Computed values

r2SCAN-D4/SMD//B3LYP-D4 run on breaking of the Ge-Si bond in a cluster model of SiGe, GeH₂(SiH₃)-SiH₃, on reaction with OH⁻ in the aqueous phase, 1 M etchant, +4 explicit H2O, direct reaction, no adduct formed (remark: this method missed its lab check) finished: free energy of the pre-reaction complex with respect to the isolated reactants at 25 °C = 28.7 kJ/mol, Gibbs energy with respect to the infinitely separated reactants of the intermediate with the bond cleaved and a new group attached to the centre at 25 °C = 108.3 kJ/mol, relative Gibbs energy of TS2 (hydrogen transfer, 25 °C, separated reactants as zero) = 109.6 kJ/mol, Gibbs energy ΔG of the post-reactive complex relative to the reactants at infinite separation (25 °C) = 25.6 kJ/mol
LC-ωPBE-D3(BJ)/SMD//B3LYP-D4 run on the aqueous cleavage of the Si-N bond of Si(CH3)3-NHSiH3 (a cluster model of SiCN) by HO2⁻ (keeping its O-O bond), 3 further explicit waters, etchant at 1 mol/L, direct path with no adduct (remark: this method missed its lab check) finished: free energy of the pre-reaction complex with respect to the isolated reactants at 25 °C = 26.4 kJ/mol, activation free energy with respect to the isolated reactants at 25 °C (Si–N scission with Si–O formation and H transfer) = 87.6 kJ/mol, Gibbs energy ΔG of the post-reactive complex relative to the reactants at infinite separation (25 °C) = 0.3 kJ/mol
LC-ωPBE-D3(BJ)/SMD//B3LYP-D4 run on Si(OH)₃–CH₃ + HF₂⁻(aq) (Si–C cleavage, low-k SiCOH cluster model), plus 6 explicit H2O, etchant conc. 1 M, proceeding associatively (remark: this method missed its lab check) finished: free energy of the pre-reaction complex with respect to the isolated reactants at 25 °C = 9.2 kJ/mol, free energy of the Si–F bond-forming transition state TS1 relative to the isolated reactants at 25 °C = 69.2 kJ/mol, free energy ΔG of the reaction intermediate referenced to infinitely separated reactants (adduct, 25 °C) = 48.5 kJ/mol, Gibbs energy of the Si–C cleavage/H-transfer transition state (TS2) at 25 °C measured from the reactants at infinite separation = 156.6 kJ/mol, Gibbs energy ΔG of the post-reactive complex relative to the reactants at infinite separation (25 °C) = -84.3 kJ/mol
PBE0-D3(BJ)/SMD//B3LYP-D4 run on the aqueous cleavage of the Si-O bond of Si(OSiH3)2(O⁻)-OSiH3 (a cluster model of SiO2 in an alkali) by acid hydrolysis with H3O⁺, 3 further explicit waters, etchant at 1 mol/L, associative path (remark: this method missed its lab check) finished: free energy of the pre-reaction complex with respect to the isolated reactants at 25 °C = -57.2 kJ/mol, ΔG(INT1, adduct) at 25 °C relative to separated reactants = -11.8 kJ/mol, Gibbs free energy of the second intermediate (adduct) relative to the separated reactants at 25 °C = 10.6 kJ/mol, Gibbs free energy of the third intermediate (adduct) relative to the separated reactants at 25 °C = 2.7 kJ/mol, relative Gibbs energy of TS4 (Si-O bond breaking, 25 °C, separated reactants set to zero) = 5.9 kJ/mol, Gibbs energy ΔG of the post-reactive complex relative to the reactants at infinite separation (25 °C) = -49.2 kJ/mol
r2SCAN-D4/SMD//B3LYP-D4 run on wet-chemical step in which aqueous OH⁻ breaks the Si-Cl bond on post-halogen-etch silicon (modeled as the cluster Si(SiH₃)₃-Cl), without additional explicit water molecules, etchant 1 mol L⁻¹, direct path (no adduct) (remark: this method missed its lab check; with so few waters the separated reactants lie too high, so the etchant seems too reactive) finished: free energy of the pre-reaction complex with respect to the isolated reactants at 25 °C = 16.4 kJ/mol, Gibbs energy ΔG of the post-reactive complex relative to the reactants at infinite separation (25 °C) = -131.2 kJ/mol
LC-ωPBE-D3(BJ)/SMD//B3LYP-D4 run on the aqueous cleavage of the Si-Si bond of SiH(SiH3)(OH)-SiH3 (a cluster model of silicon) by F⁻ with NH4⁺, 3 further explicit waters, etchant at 1 mol/L, its parts already together, associative path (remark: this method missed its lab check) finished: free energy of the pre-reaction complex with respect to the isolated reactants at 25 °C = 17.4 kJ/mol, free energy of the Si–F bond-forming transition state TS1 relative to the isolated reactants at 25 °C = 46.4 kJ/mol, ΔG(INT1, adduct) at 25 °C relative to separated reactants = 30.8 kJ/mol, G(TS2) − G(separated reactants) for the Si–Si bond-breaking step at 25 °C = 78.5 kJ/mol, relative Gibbs energy ΔG of INT2 (bond cleaved, incoming group bound to the central atom, 25 °C, separated reactants as zero) = 69.8 kJ/mol, Gibbs free energy of TS3 (H transfer) relative to the separated reactants at 25 °C = 65.2 kJ/mol
ωB97M-V/SMD//B3LYP-D4 run on the aqueous cleavage of the Ge-Si bond of GeH2(SiH3)-SiH3 (a cluster model of SiGe) by F⁻, 2 further explicit waters, etchant at 1 mol/L, direct path with no adduct (remark: this method missed its lab check) finished: free energy of the pre-reaction complex with respect to the isolated reactants at 25 °C = 35.0 kJ/mol, Gibbs energy of the first transition state relative to the separated reactants (Ge-F forms, Ge-O forms and Ge-Si breaks, 25 °C) = 152.9 kJ/mol, Gibbs energy with respect to the infinitely separated reactants of the intermediate with the bond cleaved and a new group attached to the centre at 25 °C = 145.7 kJ/mol, relative Gibbs energy of TS2 (hydrogen transfer, 25 °C, separated reactants as zero) = 152.4 kJ/mol, Gibbs energy ΔG of the post-reactive complex relative to the reactants at infinite separation (25 °C) = 38.3 kJ/mol
DLPNO-CCSD(T)/CBS//B3LYP-D4 plus ωB97M-V/SMD solvation run on aqueous cleavage of the Si-H bond of SiH2(CH3)-H (a cluster model of hydrogen-rich SiC or SiCO) by water, neat H₂O, direct path not via an adduct, 3 added explicit H₂O (remark: this method missed its lab check) finished: free energy of the pre-reaction complex with respect to the isolated reactants at 25 °C = 19.5 kJ/mol, Gibbs energy of activation Δ‡G from separated reactants (silicon–oxygen bond formation, silicon–hydrogen bond cleavage and 4 hydrogen transfers, T = 25 °C) = 153.2 kJ/mol, Gibbs energy ΔG of the post-reactive complex relative to the reactants at infinite separation (25 °C) = -49.1 kJ/mol
PBE0-D3(BJ)/SMD//B3LYP-D4 run on the aqueous cleavage of the Si-N bond of Si(CH3)2(NH2)-NHSiH3 (a cluster model of SiCN) by HF with HCl, 3 further explicit waters, etchant at 1 mol/L, its parts already together, associative path (remark: this method missed its lab check) finished: free energy of the pre-reaction complex with respect to the isolated reactants at 25 °C = -46.4 kJ/mol, Gibbs free energy of the first transition state (Si-F bond formation and 3 H transfers) relative to the separated reactants at 25 °C = -6.0 kJ/mol, ΔG(INT1, adduct) at 25 °C relative to separated reactants = -34.3 kJ/mol, Gibbs free energy of the second intermediate (adduct) relative to the separated reactants at 25 °C = -66.9 kJ/mol, Gibbs energy ΔG of the post-reactive complex relative to the reactants at infinite separation (25 °C) = -90.9 kJ/mol
r2SCAN-D4/SMD//B3LYP-D4 run on Ti-O bond-breaking reaction in aqueous etching of Ti silicate by the F⁻ ion (cluster model TiF₃-OSi(OH)₃), 3 added explicit waters, c(etchant) = 1 mol/L, via initial addition of the new group to the metal (remark: this method missed its lab check; includes the metal's uptake of water; the metal may hold too few waters; forms with a further bridge, which can be much lower, were left out) finished: free energy of the pre-reaction complex with respect to the isolated reactants at 25 °C = -65.9 kJ/mol, Gibbs free energy of the first transition state (Ti-F bond formation and 2 H transfers) relative to the separated reactants at 25 °C = -29.7 kJ/mol, relative Gibbs energy ΔG of the intermediate (bond uncleaved, incoming non-water group bound to the metal, 25 °C, separated reactants as zero) = -65.1 kJ/mol, Gibbs energy ΔG of the post-reactive complex relative to the reactants at infinite separation (25 °C) = -68.6 kJ/mol
DLPNO-CCSD(T)/CBS//B3LYP-D4 plus ωB97M-V/SMD solvation run on oxidation of SiH₂(SiH₃)-H at its Si-H bond by H₂O₂ with F⁻ ions in aqueous solution (cluster model of Si), multi-step oxidation pathway, 3 extra explicit waters, 1 mol L⁻¹ pre-associated etchant (remark: this method missed its lab check) finished: free energy of the pre-reaction complex with respect to the isolated reactants at 25 °C = 25.9 kJ/mol, free energy of the Si–F bond-forming transition state TS1 relative to the isolated reactants at 25 °C = 64.1 kJ/mol, free energy ΔG of the reaction intermediate referenced to infinitely separated reactants (adduct, 25 °C) = 60.5 kJ/mol, G(TS2) − G(separated reactants) for H–O bond making, Si–H and O–O bond breaking and H transfer at 25 °C = 119.8 kJ/mol, Gibbs energy ΔG of the post-reactive complex relative to the reactants at infinite separation (25 °C) = -402.8 kJ/mol
LC-ωPBE-D3(BJ)/SMD//B3LYP-D4 run on aqueous-phase reaction of H2O with SiH₂(SiH₃)-SiH₃ (Si cluster model) that breaks the Si-Si bond, neat H₂O, direct path not via an adduct, 4 added explicit H₂O (remark: this method missed its lab check) finished: free energy of the pre-reaction complex with respect to the isolated reactants at 25 °C = 25.7 kJ/mol, relative free energy of the TS (Si-O formation, Si-Si cleavage and 4 H transfers, separated reactants = 0, 25 °C) = 135.7 kJ/mol, Gibbs energy ΔG of the post-reactive complex relative to the reactants at infinite separation (25 °C) = -32.3 kJ/mol
LC-ωPBE-D3(BJ)/SMD//B3LYP-D4 run on Si-Ge hydrolysis step in acidic wet etching of SiGe (modeled by the SiH(GeH₃)₂-GeH₃ cluster) with aqueous H₃O⁺, 1 M etchant, +3 explicit H2O, direct reaction, no adduct formed (remark: this method missed its lab check; probably too high, as the hydronium must stay beside the bond) finished: free energy of the pre-reaction complex with respect to the isolated reactants at 25 °C = 32.9 kJ/mol, Gibbs energy of activation Δ‡G with respect to the separate reactants (Si-O forms as Si-Ge breaks, transfer of 2 H, T = 25 °C) = 183.9 kJ/mol, Gibbs energy ΔG of the post-reactive complex relative to the reactants at infinite separation (25 °C) = 1.6 kJ/mol
r2SCAN-D4/SMD//B3LYP-D4 run on aqueous cleavage of the Sn-O bond of Sn(CH3)(OH)2-OSn(OH)2CH3 (a cluster model of a tin-oxo resist) by HO2⁻ (keeping its O-O bond), 3 added explicit waters, c(etchant) = 1 mol/L, via initial addition of the new group to the metal (remark: this method missed its lab check; includes the metal's uptake of water; the metal may hold too few waters; forms with a further bridge, which can be much lower, were left out) finished: free energy of the pre-reaction complex with respect to the isolated reactants at 25 °C = -62.4 kJ/mol, Gibbs free energy of the first transition state (Sn-O bond formation and 2 H transfers) relative to the separated reactants at 25 °C = -44.5 kJ/mol, relative Gibbs energy ΔG of the intermediate (bond uncleaved, incoming non-water group bound to the metal, 25 °C, separated reactants as zero) = -56.8 kJ/mol, free energy of the second transition state (Sn–O bond breaking) relative to the isolated reactants at 25 °C = -38.3 kJ/mol, Gibbs energy ΔG of the post-reactive complex relative to the reactants at infinite separation (25 °C) = -42.7 kJ/mol
r2SCAN-D4/SMD//B3LYP-D4 run on oxidation of the Ge-H bond of GeH(SiH₃)₂-H (SiGe cluster model) by H₂O₂(aq) with HCl(aq), one-step oxidation mechanism, with 3 additional explicit waters, etchant as a preformed complex at 1 M (remark: this method missed its lab check) finished: free energy of the pre-reaction complex with respect to the isolated reactants at 25 °C = 30.2 kJ/mol, relative free energy of the TS (Ge-H and O-O cleavage with Ge-O and H-O formation, separated reactants = 0, 25 °C) = 75.9 kJ/mol, Gibbs energy ΔG of the post-reactive complex relative to the reactants at infinite separation (25 °C) = -350.9 kJ/mol
r2SCAN-D4/SMD//B3LYP-D4 run on oxidation by aqueous ClO⁻ of the Si-Si bond at a (100)-like SiH₂-Si edge site of the H-terminated Si10 cage model of silicon, extra explicit H2O: 3, etchant: 1 mol/L, reaction type: multistep oxidation (remark: this method missed its lab check) finished: free energy of the pre-reaction complex with respect to the isolated reactants at 25 °C = 38.0 kJ/mol, free energy of the Si–O bond-forming transition state TS1 relative to the isolated reactants at 25 °C = 43.0 kJ/mol, free energy ΔG of the reaction intermediate referenced to infinitely separated reactants (adduct, 25 °C) = 31.6 kJ/mol, Gibbs energy of the second transition state relative to the separated reactants (Si-O forms, Si-Si breaks and O-Cl breaks, 25 °C) = 26.9 kJ/mol, Gibbs energy ΔG of the post-reactive complex relative to the reactants at infinite separation (25 °C) = -401.6 kJ/mol